Computed values

amorphous indium zinc oxide with an atomic In:Zn ratio of 1:2, In atom (bonded to 5 O; to 6 O without the defect; 2.88 Å from the defect) at interstitial H (charge -1; as a hydroxyl; nearest metals Zn at 2.2 Å, Zn at 2.5 Å, Zn at 2.6 Å, In at 2.8 Å and In at 2.9 Å) | DFT (r2SCAN) (remark: such values missed their lab check, which had only other elements; a learned potential made the glass; it may ionize in a larger cell; metals trap two of the electrons, and in HSE06 such forms are almost never as stable as charge +1) | indium-115 quadrupolar coupling C_Q: -232 MHz | EFG asymmetry parameter η: 0.40
otherwise clean Ge(001)-2×1, strained by +1.5% in its plane, reaction PH2* → PH* + H* (decomposition of an adsorbed fragment; the group's H moves to a surface Ge atom that is two bonds from its site, and its P atom bonds to a surface Ge atom that is two bonds from its site) at the two atoms of one dimer (Ge-PH2 and Ge-H), 2.64 nm² cell | r²SCAN+rVV10 (remark: not checked against measurements) | ΔE_rxn, product at the best site found: -0.02 eV
180° polarization domain wall on the (010) plane of orthorhombic Hf0.125Zr0.875O2 (space group No. 29, Pca2_1), tetragonal pattern flipped at the wall, polar layers unshifted, local structure as in the Pbca phase, one random solid-solution snapshot, N = 168 sites | r²SCAN on r²SCAN+rVV10 geometries (remark: not checked against measurements) | DW energy: -14 mJ/m²
organosilicate glass (SiCOH) with CH3/Si = 1/3 (Si30C10O55H30 model), reaction Si-O + H2S → Si-SH + H-O of one molecule with one Si-O bond, one bond selected for low ETS, r = 1.62 Å, CN(attacked Si) = 4 O, CN(leaving O) = 2 Si, θ(Si–O–Si) = 122° | rev-vdW-DF2 on r²SCAN+rVV10 geometries (remark: not checked against measurements; the glass is a bond-switching model) | encounter complex energy relative to the infinitely separated molecule and glass: -0.46 eV